formula, symmetry, case, theory, remark, result
SrAl2SiO6, "C2/c, no. 15", -, r²SCAN, -, Frohlich constant for electrons 2.84; binding energy of the electron polaron 159 meV; electron polaron effective mass 0.82 m_e; Fröhlich α (holes) 6.81; average longitudinal optical (LO) phonon energy 54 meV
ZnIn2SnAs4, "I-42m, no. 121", valence-band holes, HSE06 + SOC, -, thermoelectric power (TEP) at 300 K with doping of 1e+18 per cubic centimetre 425 μV/K; thermoelectric power (TEP) at 300 K with doping of 1e+19 per cubic centimetre 239 μV/K; thermoelectric power (TEP) at 300 K with doping of 1e+20 per cubic centimetre 96 μV/K; thermoelectric power (TEP) at 300 K with doping of 1e+21 per cubic centimetre 38 μV/K
Ba2CaWN4, "Fddd, no. 70", valence-band holes, r2SCAN + SOC, -, thermoelectric power (TEP) at 600 K with doping of 1e+18 per cubic centimetre 686 μV/K; thermoelectric power (TEP) at 600 K with doping of 1e+19 per cubic centimetre 488 μV/K; thermoelectric power (TEP) at 600 K with doping of 1e+20 per cubic centimetre 292 μV/K; thermoelectric power (TEP) at 600 K with doping of 1e+21 per cubic centimetre 105 μV/K
LiRh2Si2, "P4/mbm, no. 127", valence-band holes, HSE06 + SOC, -, thermoelectric power (TEP) at 900 K with doping of 1e+18 per cubic centimetre 3 μV/K; thermoelectric power (TEP) at 900 K with doping of 1e+19 per cubic centimetre 3 μV/K; thermoelectric power (TEP) at 900 K with doping of 1e+20 per cubic centimetre 3 μV/K; thermoelectric power (TEP) at 900 K with doping of 1e+21 per cubic centimetre 5 μV/K
MgTi3N, "Pm-3m, no. 221", -, r²SCAN, -, T_c (μ* = 0.10) 0.46 K; T_c (μ* = 0.16) 0.00 K
MgPtTeO6, "P-31c, no. 163", -, r²SCAN, -, vibrational contribution to the free energy at 50 K 77 meV/atom; vibrational contribution to the free energy at 100 K 76 meV/atom; vibrational contribution to the free energy at 200 K 69 meV/atom; vibrational contribution to the free energy at 298 K 56 meV/atom; vibrational contribution to the free energy at 600 K -18 meV/atom; vibrational contribution to the free energy at 1000 K -171 meV/atom
HfAl4C4, "P-3m1, no. 164", -, r²SCAN, -, vibrational contribution to the free energy at 50 K 83 meV/atom; vibrational contribution to the free energy at 100 K 82 meV/atom; vibrational contribution to the free energy at 200 K 77 meV/atom; vibrational contribution to the free energy at 298 K 65 meV/atom; vibrational contribution to the free energy at 600 K -3 meV/atom; vibrational contribution to the free energy at 1000 K -147 meV/atom
GeAs2Se4, "R-3m, no. 166", -, HSE06 + SOC, -, undoped Seebeck coefficient α at 600 K (scattering rate ∝ DOS) -560 μV/K; undoped Seebeck coefficient α at 900 K (scattering rate ∝ DOS) -359 μV/K
Pd4Se, "P-421c, no. 114", -, r²SCAN, without LO-TO splitting, ω_max(Γ) 218 1/cm
D023-ZrGa3, "I4/mmm, no. 139", -, r²SCAN, -, T_c (μ* = 0.10) 0.00 K; T_c (μ* = 0.16) 0.00 K
NbSb3O8, "Pc, no. 7", temp. 600 K, r²SCAN, -, median heat-carrier MFP 4.5 nm; median v_g (heat carriers) 2.3 km s⁻¹; median relaxation time τ of the heat carriers 2.1 ps
boron oxide-I, -, electrons in the conduction band, r2SCAN + SOC, -, thermoelectric power (TEP) at 300 K with doping of 1e+18 per cubic centimetre -641 μV/K; thermoelectric power (TEP) at 300 K with doping of 1e+19 per cubic centimetre -443 μV/K; thermoelectric power (TEP) at 300 K with doping of 1e+20 per cubic centimetre -251 μV/K; thermoelectric power (TEP) at 300 K with doping of 1e+21 per cubic centimetre -95 μV/K